Computed values

| Formula | Symmetry | Case | Functional | Remark | Result |
|---|---|---|---|---|---|
| Al(Me-amd)(C2H5)* → Al(C2H5)* + Me-amd* on Al/Ir-terminated IrAl(110) | - | Me-amd: N,N'-dimethylacetamidinate | optB88-vdW//rev-vdW-DF2 | the same calculation in rev-vdW-DF2 missed its lab check; the saddle has no imaginary mode on a rigid slab | forward activation barrier from the adsorbed reactant 0.25 eV |
| (0001) surface of α-Al2O3 with 2.9 HCl per nm² adsorbed on the clean surface | - | cell area 1.37 nm² | r2SCAN+rVV10 | - | modification-induced vacuum level shift, measured against the potential deep inside the slab 2.04 eV |
| N2O adsorbed on the Rh (111) facet | - | - | RPBE//rev-vdW-DF2 | the same calculation in rev-vdW-DF2 missed its lab check | surface binding energy of the adsorbate, Eb (negative if bound) 0.22 eV; formation energy relative to NH3(g), H2O(g) and H2(g) 4.59 eV |
| amorphous Si3N4 with 4.3 NH2 and 4.3 NH per nm² | - | reaction C2H5S2* + H* → ethanedithiol at a full inhibitor layer of 1,2-ethanedithiol (bound by ethanedithiol + NH2* → C2H5S2* + NH3; 3.4 per nm²), 1.16 nm² cell | transition-state theory on HSE06-D3(BJ)//r2SCAN+rVV10 | r2SCAN+rVV10 missed its lab check on layers' densities and losses; a lower path may exist; its edge-sharing tetrahedra may be unusually reactive; one patch of a glass that a learned potential made; the adsorbed product is no minimum; the products lie above the transition state; the reference surface relaxed to a lower form; the slab has a lower form; with estimated vibrations | lg(r_net / s⁻¹) per site, competing pathways excluded, T = 150 °C -26.0; lg(r_net / s⁻¹) per site, competing pathways excluded, T = 250 °C -17.7; lg(r_net / s⁻¹) per site, competing pathways excluded, T = 350 °C -12.1; lg(r_net / s⁻¹) per site, competing pathways excluded, T = 450 °C -8.1 |
| IGZO (InGaZnO4) | P2/m, monoclinic | N(O)-Ga(Zn) associate, Ga and Zn ordered in rows, charge +1, spin 1/2, on the O site with 2 Ga and 2 Zn at a mean 2.03 Å, about Cs symmetry, nucleus: Ga with 4 O at 1.87 to 2.17 Å and 1 N at 1.96 Å, 1.96 Å from the atom with the most spin, mean of 2 alike | DFT-HSE06 | - | nuclear quadrupole coupling constant (NQCC) of gallium-69 13.7 MHz; asymmetry parameter η 0.53; net unpaired spin inside the atomic Voronoi polyhedron -0.008 electrons; Ns↑ − Ns↓ in the atom's PAW sphere -0.006 electrons; l = 1 component of the spin population in the atom's PAW sphere -0.009 electrons; integrated d spin density inside the atomic PAW sphere 0.003 electrons |
| gas-phase ligand exchange ScCp2Cl + AlH3 → ScHCp2 + AlH2Cl | - | - | r2SCAN-D4//ωB97X-D3(BJ) | not checked against measurements | enthalpy change of the reaction at 298 K 54.5 kJ mol⁻¹ |
| gas-phase dissociative ionization e⁻ + TiCpF2 → TiCpF + F⁺ + 2 e⁻ | - | - | B2GP-PLYP-D3(BJ)//ωB97X-D3(BJ) | not checked against measurements | thermochemical threshold at 0 K 23.50 eV |
| 4H-silicon carbide | - | H interstitial defect next to a substitutional vanadium impurity at the Si site, 4H polytype, charge +2, C3v symmetry, local vibrational mode: the only one found about its light atoms, mainly a stretch of C-H | DFT-r2SCAN | further local modes may be missing; the neighbours' giving way would lower it by roughly 1% | v = 0 → 1 transition wavenumber in this mode's one-dimensional anharmonic potential 3052 cm-1; anharmonic first-overtone frequency 6035 cm-1; anharmonic fundamental frequency with H replaced by D 2239 cm-1; frequency ratio r = ω_H/ωD including anharmonicity 1.363; relative anharmonic shift from the harmonic wavenumber -2.6 % |